Within r2SCAN+rVV10, initially bare Al(110), after adsorbing 8.9 F per nm² (0.90 nm² cell) (remark: a rebuilt layer, which a real surface needn't reach; this method missed its lab check on level shifts) is found to have a Φ of 5.53 eV and a Δφ vs. the unmodified surface of 1.36 eV. (cyclopentadienyl)tris(dimethylamido)hafnium adsorbed on a full inhibitor layer of HCOOH (bound by HCOOH → CHO2* + ½ H2; 7.4 per nm²) on bare W(110) slab (1.48 nm² supercell) was studied in r2SCAN+rVV10 (remark: not checked against measurements), where its E_ads of the molecule (negative = bound) equals -0.93 eV. Mo(CO)3 adsorbed on Si-terminated Mo3Si(110) was studied in RPBE//rev-vdW-DF2 (remark: the same calculation in rev-vdW-DF2 missed its lab check), where its formation energy ΔEf with respect to solid molybdenum and gaseous CH4, H2O and H2 equals 4.83 eV. polar Pca2₁ HfO2 containing Ba on 3.12% of cation sites together with compensating O-site vacancies on 1.56% of O sites ((111)-oriented film at -3% biaxial strain, single Hf31BaO63 special quasirandom structure) was studied in LDA (remark: not checked against measurements), where its unit-cell edge length a equals 5.136 Å, its b equals 4.926 Å and its lattice constant c equals 4.966 Å. Within r2SCAN ΔSCF on r2SCAN+rVV10 geometries, an N atom (bonded to H and 2 C, and to Hf of the surface; donating an H bond to O) of intact adsorbed HNMe2 on hydroxyl-covered monoclinic HfO2(-111) with OH densities of 2.3 nm⁻² (terminal) and 2.3 nm⁻² (bridging) (θ = 0.76 nm⁻²) (remark: its lab check passed, but had no case like this) is found to have an EB(N 1s) (adsorbate-free surface E_vac = 0, calibrated to one experimental line) of 404.56 eV. the surface reaction cyclo[C(C(C)(CH3))CHCHC(CH2)CHCH](a) → cyclo[C(C(C)(CH3))CHCHC(CH)CHCH](a) + H(a) on the Ru(10-11) facet was studied in optB88-vdW//rev-vdW-DF2 (remark: the same calculation in rev-vdW-DF2 missed its lab check), where its activation barrier relative to the adsorbed reactant equals 0.60 eV. Within optB88-vdW//rev-vdW-DF2, SiH2F2/δ-Ni2Si(100) (Ni-terminated, axes b < a < c) (remark: the same calculation in rev-vdW-DF2 missed its lab check) is found to have an adsorption energy E_ads (negative = bound) of -1.63 eV and a ΔE_form with HF, SiH4 and H2 gases as the energy reference of -4.21 eV. the gas-phase protolysis ZrCl4 + HCOOH → Zr(HCOO)Cl3 + HCl was studied in ωB97X-D3(BJ), where its newly formed Zr–O bond distance in product 1 equals 2.17 Å, its Mayer bond order between the newly bonded Zr and O atoms in the first product equals 1.05, its q_Zr (Hirshfeld, product 1) equals 0.67 e, its length of the new hydrogen–chlorine bond in the second reaction product equals 1.28 Å and its second-product Mayer bond order for the newly created H–Cl bond equals 0.99. Within r2SCAN + SOC, beta-brass (CuZn) [Pm-3m] (remark: not checked against measurements) is found to have an areal ballistic conductance for transport normal to the (001) plane of 1.05 ×10¹⁵ S/m², an areal ballistic conductance for transport normal to the (110) plane of 1.03 ×10¹⁵ S/m², an areal ballistic conductance for transport normal to the (111) plane of 1.09 ×10¹⁵ S/m² and an orientation-averaged ballistic conductance per unit area of 1.05 ×10¹⁵ S/m². Iridium substituting for carbon (IrC) in beta-carborundum (in the q = +1 charge state) was studied in r2SCAN, where its Ir displacement from the ideal lattice site equals 0.00 Å. Within r2SCAN + T-matrix and Boltzmann transport, a lithium interstitial (Li(i)) in bromellite (beryllium monoxide) (direction-averaged, q = +1, n_def = 1e20 cm⁻³, carrier-phonon scattering not included) (remark: this method missed its lab check on dopants that give free carriers; the defect's scattering is probably a little low) is found to have a lattice thermal conductivity reduction at room temperature of 34 % and an additional thermal resistivity at room temperature of 1.5 m K/kW. Within r2SCAN + SOC + Boltzmann transport with a constant relaxation time, Rb2Zn5Sb4 [Cmcm] (after r2SCAN structural relaxation, unit cell with b < a < c) (remark: the same calculation in r2SCAN missed its lab check on Hall coefficients for a constant mean free path; without dispersion, so weakly bound layers or chains may lie too far apart; its Fermi surface is small, so slight doping could change this greatly; it has a gap, or nearly one, in some functional, so may be no metal; a component's sign depends on the scattering that is assumed; so anisotropic that a polycrystal's value can lie far from the mean) is found to have a weak-field ordinary Hall coefficient at 295 K with the magnetic field along the a axis of -577 ×10⁻¹⁰ m³/C, an ordinary RH (B ∥ b, B → 0, 295 K) of -631 ×10⁻¹⁰ m³/C, an ordinary Hall resistivity per unit field ρH/B at 295 K for weak B along c (negative for electron-like conduction) of -427 ×10⁻¹⁰ m³/C and an ordinary RH at 295 K (low-field limit, directional average, negative if electron-like) of -545 ×10⁻¹⁰ m³/C.